Task: estimate the ωB97X-D3(BJ) result for the protolytic elimination of HBr from NbBr$_5$ + HI to form NbBr$_4$I in the gas phase.
Answer: interatomic distance R(H-Br) of the newly created bond in the second product 1.42 angstrom and MBO of the newly formed H–Br bond in product 2 0.99

Task: estimate the ωB97X-D3(BJ) result for the protolysis transition state (TiBr$_4$ + HN(CH$_3$)$_2$ → Ti(N(CH$_3$)$_2$)Br$_3$ + HBr, gas phase) (reaction path with 2S+1 = 1).
Answer: incipient H–Br bond distance 1.62 angstrom and H–Br Mayer bond order (forming bond) 0.69

Task: estimate the ωB97X-D3(BJ) result for an intermediate species formed as MoO$_2$Br$_2$ and N$_2$H$_4$ undergo gas-phase protonolysis to MoO$_2$(NH$_2$NH)Br and HBr (total spin 0, its only reacting bonds being the reactant-side H-N and the product-side Mo-N).
Answer: H–Br distance (bond formed in the reaction) 2.06 angstrom and MBO of the H–Br bond that forms in the reaction 0.31

Q: What does ωB97X-D3(BJ) give for the TS for the gas-phase reaction of MoO$_2$Br$_2$ with SiH$_3$OH to give MoO$_2$(OSiH$_3$)Br and HBr (singlet path; second reactant: a molecular model of a lone silanol, in its smallest model; surface modeled: silica)?
A: The incipient H–Br bond distance is 1.60 angstrom and the H–Br Mayer bond order (forming bond) is 0.65.

Task: estimate the ωB97X-D3(BJ) result for the entrance-channel complex of the gas-phase ScBr$_3$ + HCl → ScBr$_2$Cl + HBr protolysis (singlet state).
Answer: H–Br distance (bond formed in the reaction) 2.76 angstrom and MBO of the H–Br bond that forms in the reaction 0.03

Task: estimate the ωB97X-D3(BJ) result for the first-order saddle point on the gas-phase protolysis pathway from NbBr$_5$ + HCl to NbBr$_4$Cl + HBr (reaction path with 2S+1 = 1).
Answer: incipient H–Br bond distance 1.65 angstrom and H–Br Mayer bond order (forming bond) 0.50

Task: estimate the ωB97X-D3(BJ) result for the reactant complex of the gas-phase reaction MoO2Br2 + B(OH)(OSiH3)2 → MoO2(OB(OSiH3)2)Br + HBr (singlet; second reactant: a molecular model of boron's hydroxyl; surface modeled: silica).
Answer: H–Br distance (bond formed in the reaction) 2.72 angstrom and MBO of the H–Br bond that forms in the reaction 0.00

Task: estimate the ωB97X-D3(BJ) result for the entrance-channel complex of the gas-phase ScBr$_3$ + CH$_3$OH → Sc(CH$_3$O)Br$_2$ + HBr protolysis (singlet state).
Answer: H–Br distance (bond formed in the reaction) 3.25 angstrom and MBO of the H–Br bond that forms in the reaction 0.00

Task: estimate the ωB97X-D3(BJ) result for the transition state of the gas-phase silylation MoO2Br2 + SiH2Cl2 → MoO2(SiHCl2)Br + HBr (singlet path).
Answer: incipient H–Br bond distance 1.53 angstrom and H–Br Mayer bond order (forming bond) 0.64

Q: What does ωB97X-D3(BJ) give for TiBr$_4$ + SiHCl$_3$ → Ti(SiCl$_3$)Br$_3$ + HBr (silylation, gas phase)?
A: The interatomic distance R(H-Br) of the newly created bond in the second product is 1.42 angstrom and the MBO of the newly formed H–Br bond in product 2 is 0.99.

Q: What does ωB97X-D3(BJ) give for the gas-phase silylation TS for TaBr$_5$ + SiH$_4$ → Ta(SiH$_3$)Br$_4$ + HBr (reaction path with 2S+1 = 1)?
A: The incipient H–Br bond distance is 1.46 angstrom and the H–Br Mayer bond order (forming bond) is 0.80.

Task: estimate the ωB97X-D3(BJ) result for the proton-transfer transition state of the gas-phase ligand exchange TiBr4 + (CH3)2NNH2 → Ti(CH3N(CH3)NH)Br3 + HBr (singlet pathway).
Answer: incipient H–Br bond distance 1.83 angstrom and H–Br Mayer bond order (forming bond) 0.52